First-principles data

When BiSbS2O2 (Cmcm) is calculated with HSE06 hybrid DFT, the formation energy per atom is -0.68 eV atom⁻¹.